| Crystal | Space group | expt. | Theory | Remark | Magnetic moment [μ_B/atom] |
|---|---|---|---|---|---|
| Ca2NiPd2 | Immm | - | r²SCAN | - | 0.00 |
| La2Zr2O5S2 | I4/mmm | - | r²SCAN | - | 0.00 |
| MoAl4 | #8 | - | PBEsol | - | 0.00 |
| Sc3Se3S | #214 | - | r²SCAN | - | 0.00 |
| AgZn2BO4 | Pc | - | r2SCANh | - | 0.00 |
| ScRu4Sn3 | Im-3m | - | r²SCAN | - | 0.00 |
| Mn2CoSn3 | #65 | - | r²SCAN | - | 1.34 |
| RbLa2Ag3Te8 | Cm | - | r2SCAN+rVV10 | - | 0.00 |
| SrO3 | #41 | - | r2SCAN+rVV10 | - | 0.00 |
| AgHg2AlSe4 | I-42m | - | r2SCAN+rVV10 | - | 0.00 |
| NaV2O4 | Pmmn | - | r²SCAN | the magnetic order is undecided | 0.43 |
| RaCaF4 | Cmc21 | - | r2SCAN+rVV10 | - | 0.00 |
| Al2S3 | R-3c | - | r2SCAN+rVV10 | - | 0.00 |
| ZnSnBiAs | #160 | - | r2SCAN+rVV10 | - | 0.00 |
| In2SbP | #115 | - | r2SCAN+rVV10 | - | 0.00 |
| Pb2P2S6 | #14 | - | r2SCAN+rVV10 | - | 0.00 |
| Bi4CdSe7 | C2/m | - | r2SCAN+rVV10 | - | 0.00 |
| Ca6MnAl(BO3)6 | P-1 | - | r2SCAN+U | the magnetic order is undecided | 0.12 |
| Zr5As2Te4 | #166 | - | r2SCAN+rVV10 | - | 0.00 |
| NdHfSbO6 | #149 | - | r²SCAN | 4f moments left out | 0.00 |
| La3ZnCl3 | #214 | - | r2SCAN+rVV10 | - | 0.00 |
| Mg2CdO3 | #139 | - | r2SCAN+rVV10 | - | 0.00 |
| Na2NiS2 | #36 | - | HSE06+D3 | - | 0.00 |
| Sc4In2O | I4/mmm | - | HSE06 | - | 0.00 |
| NaTl3Te2 | #12 | - | r2SCAN+rVV10 | - | 0.00 |
| CaTe3O8 | #15 | - | r²SCAN | - | 0.00 |
| CaNiCrO(PO4)2 | Pnma | - | r2SCAN+U | - | 0.00 |
| Ga7Te10 | #155 | - | r2SCAN+rVV10 | - | 0.00 |
| PrRh6P4 | #174 | - | r²SCAN | 4f moments left out | 0.00 |
| YFeCo3B | #191 | saturation moment per atom 0.717 μB | r²SCAN | - | 0.00 |
| LuZn3GaO6 | #160 | - | HSE06 | - | 0.00 |
| Hf4GaC3 | P63/mmc | - | r²SCAN | - | 0.00 |